Formula  Space group  System  Functional  Result
LiMnF4  No. 14  (110) surface, 8.5 Å film  HSE06  ⟨d_NN⟩ 1.843 Å; slab thickness between the outermost nuclei 8.771 Å; shortest interatomic distance 1.750 Å
Ti3Ga2N  No. 213  (001) surface, 8.5 Å film  r2SCAN  ⟨d_NN⟩ 2.192 Å; slab thickness between the outermost nuclei 7.786 Å; shortest interatomic distance 1.869 Å
CaY2Te3  No. 164  (11-20) surface, 8.7 Å film  r2SCAN  ⟨d_NN⟩ 3.028 Å; slab thickness between the outermost nuclei 7.066 Å; shortest interatomic distance 2.923 Å
KCNS  -  (010) thin film, about 13 Å thick, with Se for the outermost S  PBEsol  ⟨d_NN⟩ 1.722 Å; z_max − z_min of the atomic positions 12.40 Å; distance from a substituent to the closest unsubstituted atom of the slab 1.780 Å